First-principles data

Calculations on ordered Sr0.25Ca0.75S [R-3m] with SevenNet-0 (machine-learned potential) (remark: without LO-TO splitting) yield a highest zone-center phonon frequency of 298 cm-1.
Calculations on AgCuZnSiTe4 [I-4] with PET-MAD-S 1.6 (machine-learned potential) (remark: without LO-TO splitting) yield a highest zone-center phonon frequency of 334 cm-1.
Calculations on CrB-type YSi (-1.5% uniaxial strain along [010]) with DFT (r2SCAN) (remark: without LO-TO splitting) yield a highest zone-center phonon frequency of 344 cm-1.
With PET-MAD-S 1.6 (machine-learned potential), we obtain for AgBSe2 [C2/m] (remark: without LO-TO splitting) a highest zone-center phonon frequency of 936 cm-1.
With DFT (PBEsol), we obtain for ordered ZnYCuAs1.5P0.5 [Cm] (+2% biaxial strain in the (001) plane) (remark: without LO-TO splitting) a highest zone-center phonon frequency of 291 cm-1.
Calculations on LaIn2BiTe4 [P2/m] (+3.6% biaxial strain in the (001) plane, other dimensions held) with DFT (LDA) (remark: without LO-TO splitting) yield a highest zone-center phonon frequency of 128 cm-1.
With PET-OMat-S (machine-learned potential), we obtain for ordered Hf0.5Ti0.5As0.5P0.5 [P63mc] (remark: without LO-TO splitting) a highest zone-center phonon frequency of 387 cm-1.
Calculations on As2S3 [Pmn21] with PET-MAD-S 1.6+D3(BJ) (machine-learned potential) (remark: without LO-TO splitting) yield a highest zone-center phonon frequency of 382 cm-1.
Calculations on VCoSi [P63mc] with DFT (PBEsol) (remark: without LO-TO splitting) yield a highest zone-center phonon frequency of 411 cm-1.
With DFT (LDA), we obtain for LiMg2NS [P4/mmm] (remark: without LO-TO splitting) a highest zone-center phonon frequency of 705 cm-1.
Calculations on AlTi5 [P-6m2] (at 10 GPa) with hybrid DFT (HSE06) (remark: without LO-TO splitting) yield a highest zone-center phonon frequency of 372 cm-1.
Calculations on InAlSb2 [P3m1] (-2.25% biaxial strain in the (0001) plane) with DFT (PBEsol) (remark: without LO-TO splitting) yield a highest zone-center phonon frequency of 312 cm-1.
With PET-OMat-S (machine-learned potential), we obtain for LaAg5 [F-43m] (remark: without LO-TO splitting) a highest zone-center phonon frequency of 217 cm-1.
Calculations on ordered PbGe0.25Sn0.75 [P2] with DFT (r2SCAN) (remark: without LO-TO splitting) yield a highest zone-center phonon frequency of 188 cm-1.
With hybrid DFT (HSE06), we obtain for CuNiGe3O8 [Cm] (-2.25% biaxial strain in the (100) plane) (remark: without LO-TO splitting) a highest zone-center phonon frequency of 784 cm-1.
With DFT (r2SCAN), we obtain for LuMgNO [P4/mmm] (+3% biaxial strain in the (110) plane, other dimensions held) (remark: without LO-TO splitting) a highest zone-center phonon frequency of 484 cm-1.